First-principles data

With DFT (r2SCAN), we obtain for Lu_Sc (site 1 of 3) in MgSc5 (space group P-6m2) (1 out of 20) a lattice parameter a of 3.311 angstrom, a length of lattice vector c of 15.84 angstrom, an average distance from the dopant site to its 12 nearest neighbors of 3.286 angstrom and a volumetric strain based on volume per atom of 0.690 %.
Calculations on a (010) thin film of Sr4RhAg (thickness: approx. 14 Å, indexing: ordered cell, substitution: Ba for outermost Sr) with DFT (r2SCAN) yield an electron work function of 2.41 eV.
Calculations on the Sc2VC2(110) surface (space group C2/c) (9.1 Å thick layer) with DFT (r2SCAN) yield a calculated VBM–CBM gap of 0.00 eV.
Calculations on Ag_Ca in sodalite-type Ca4Al6O13 (1 out of 8) with AM05 (remark: doubtful: it includes the strain energy of another functional's geometry) yield a substitution energy of 7.47 eV.
With DFT (r2SCAN), we obtain for the Sc2ZnAl3(10-10) surface (space group P63/mmc) (9.2 Å thick layer) an electronic density of states near the Fermi level (within about 0.2 eV) of 0.788 states/eV per atom.
Calculations on Ni_Co in LaCo (space group R-3m) (1 out of 14) with hybrid DFT (HSE06) yield an electronic density of states near the Fermi level (within about 0.4 eV) of 0.742 states/eV per atom.
With hybrid DFT (HSE06), we obtain for N_O (next to 2 Ta) in Ba3ScTa2O9 (space group P-3m1) (1 out of 18) an electronic density of states near the Fermi level (within about 0.4 eV) of 0.142 states/eV per atom.
With DFT (r2SCAN), we obtain for Ni_Fe in MnFeCo2 (space group P4/mmm) (with 12.5% nickel) an electronic density of states near the Fermi level (within about 0.4 eV) of 0.526 states/eV per atom, a spin polarization near E_F of 2.41 %, a net spin magnetisation per cell of 71.61 Bohr magnetons and a maximum local spin moment of 3.213 Bohr magnetons.
With DFT (LDA), we obtain for the Hf2AlSi2(100) surface (space group Immm) (3.8 Å thick layer) a calculated VBM–CBM gap of 0.00 eV.
Calculations on Zr5Cu2Al (space group I4/mmm) with DFT (PBEsol) yield a V/N of 18.5 Å3/atom.
With r2SCAN+D4, we obtain for Se_Si (site 3 of 5) in 15R-SiC (1 out of 35) a substitution energy of 6.56 eV.
With rVV10, we obtain for S_Hf^0 in HfZrS3Te (space group P-3m1) (36-atom host supercell, chemical potentials taken from the elemental phases) a formation energy E_f of 6.25 eV.
With HISS, we obtain for a neutral Y vacancy in Y3Ir2NiAl3 (space group P31m) (27-atom cell) an electronic density of states near the Fermi level (within about 0.4 eV) of 0.454 states/eV per atom.
With EAM (force field), we obtain for Pd3Al (space group P4/mbm) (remark: doubtful) a modulus of rigidity (Hill average) of 43.57 GPa, a VRH-averaged elastic modulus E of 119.4 GPa, a highest zone-center phonon frequency of the computed cell of 291.1 cm-1, a Poisson's ratio (Hill) of 0.370, a v_L (polycrystal) of 4.720 km/s and a polycrystalline shear wave velocity of 2.143 km/s.
With hybrid DFT (HSE06), we obtain for the Mg2Cd2STe3(010) surface (space group Cm) (6.7 Å thick layer) a calculated VBM–CBM gap of 2.75 eV.
Calculations on Sn4GeSe5 (space group I4) with DFT (r2SCAN) yield a lowest ω_opt(Γ) (< 0 if imaginary) of -42.44 cm-1.